Calculated properties

Compound  Space group  Functional  Cell volume per atom [Å3/atom]
V2Mn4AlSi  P4/mmm, #123  DFT-r2SCAN  13.5